First-principles data

Within optB88-vdW//rev-vdW-DF2, the reaction Al(EtCp)I* → Al(EtCp)* + I* on Al-terminated NiAl(100) (remark: this method puts whole depositions too far uphill; an adsorbate's ring lies on the surface, and has nearly left its metal) is found to have a reaction energy at infinite separation of the adsorbed species of -0.32 eV.

Within PBE0-D3(BJ) on r2SCAN+rVV10 geometries, one N2 molecule in amorphous InGaZnO4 (remark: not checked against measurements; a learned potential made the glass) is found to have a median over 5 cells of the minimum solution energy (relative to the free gas, negative if bound) of 1.26 eV.